Calculated properties

formula, system, functional, remark, result
amorphous Ga-Zn oxide (Ga:Zn = 1:5), "Zn atom (bonded to 4 O at 1.95 to 1.99 Å), defect-free, quenched sample 3", HSE06 on r²SCAN geometries, such values missed their lab check; a learned potential made the glass, quadrupole coupling C_Q of ⁶⁷Zn 7.4 MHz
amorphous In-Zn-O with In:Zn = 1:2, "Zn atom (bonded to 4 O; 3.68 Å from the defect) at an O vacancy (charge 0; the missing O was bonded to 1 In and 3 Zn; nearest metals Zn at 1.5 Å, Zn at 1.7 Å, Zn at 1.8 Å, In at 2.8 Å and In at 2.9 Å)", r2SCAN, such values missed their lab check; a learned potential made the glass, quadrupole coupling C_Q of ⁶⁷Zn 14.5 MHz; field-gradient asymmetry η 0.48
amorphous In-Zn-O with In:Zn = 1:5, "Zn atom (bonded to 5 O at 1.94 to 2.49 Å), quenched sample no. 3, free of defects", HSE06 on r²SCAN geometries, such values missed their lab check; a learned potential made the glass, quadrupole coupling C_Q of ⁶⁷Zn -22.1 MHz
amorphous phase of In-Ga-Zn-O with 1:3:6 cation stoichiometry, "Zn atom (bonded to 5 O; 3.64 Å from the defect) at an O vacancy holding one H (charge -1; as H on metal; the missing O was bonded to 4 Zn; nearest metals Zn at 1.6 Å, Zn at 1.8 Å, Zn at 1.8 Å, Zn at 2.3 Å and Zn at 3.1 Å)", HSE06 on r²SCAN geometries, "such values missed their lab check; a learned potential made the glass; metals trap two of the electrons, and in HSE06 such forms are almost never as stable as charge +1", quadrupole coupling C_Q of ⁶⁷Zn -18.6 MHz
amorphous Ga-Zn-O with Ga:Zn = 1:1, "Zn atom (bonded to 4 O; 2.72 Å from the defect) at interstitial H (charge -1; as a hydroxyl; nearest metals Zn at 2.6 Å, Ga at 2.6 Å, Zn at 2.7 Å, Zn at 2.8 Å and Ga at 2.9 Å)", r2SCAN, "such values missed their lab check; a learned potential made the glass; metals trap two of the electrons; the sign means little, as η is near 1", quadrupole coupling C_Q of ⁶⁷Zn 21.4 MHz; field-gradient asymmetry η 0.93
amorphous In-Ga-Zn oxide (In:Ga:Zn = 2:1:3), "Zn atom (bonded to 4 O; 3.97 Å from the defect) at an O vacancy holding one H (charge -1; as H on metal; the missing O was bonded to 3 In and 1 Zn; nearest metals In at 2.0 Å, Zn at 2.4 Å, In at 2.4 Å, In at 2.5 Å and Zn at 2.9 Å)", LAK on r²SCAN geometries, "such values missed their lab check; a learned potential made the glass; metals trap two of the electrons, and in HSE06 such forms are almost never as stable as charge +1; includes a lasting rearrangement of the glass", quadrupole coupling C_Q of ⁶⁷Zn 30.6 MHz
amorphous Ga-Zn oxide (Ga:Zn = 1:2), "Zn atom (bonded to 4 O; 3.60 Å from the defect) at interstitial H (charge +1; as a hydroxyl; nearest metals Zn at 2.4 Å, Ga at 2.4 Å, Zn at 2.5 Å, Zn at 2.7 Å and Ga at 2.9 Å)", r2SCAN, such values missed their lab check; a learned potential made the glass, quadrupole coupling C_Q of ⁶⁷Zn 24.5 MHz; field-gradient asymmetry η 0.31
amorphous In-Zn oxide (In:Zn = 1:1), "Zn atom (neighbours O at 1.85, 1.86, 2.13 and 2.15 Å; nearest metal Zn at 2.77 Å; 2.11 Å from the defect) at an O vacancy (charge +2; the missing O was bonded to 1 In and 2 Zn; nearest metals Zn at 2.0 Å, Zn at 2.1 Å, In at 2.2 Å, Zn at 3.4 Å and Zn at 3.6 Å)", HSE06 on r²SCAN geometries, such values missed their lab check; a learned potential made the glass, quadrupole coupling C_Q of ⁶⁷Zn -41.8 MHz; field-gradient asymmetry η 0.21